Al4TeSe2S, sheet | DFT (LDA) | hole effective mass (harmonic mean over directions) 0.245 m_0
cubic Al<sub>3</sub>GaSb<sub>4</sub> (space group P-43m, #215), (001)-plane biaxial strain: +1% | mBJ | calculated energy band gap 0.98 eV
hexagonal SiGe (space group P-6m2, #187), (10-10)-plane biaxial strain: -1.5% | DFT-PBE | cell length c 6.423 Å | density 3.878 g cm⁻³ | mean distance to the closest neighbouring atom 2.380 Å | shortest center-to-vertex distance in the Ge coordination polyhedron 2.405 Å | first-shell Ge bond distance (max.) 2.471 Å | lattice strain Δd/d<sub>0</sub> of the (10-10) planes 0.663 %
PbCdSSe (space group P3m1) | SCAN | electron effective mass m* 0.28 m_0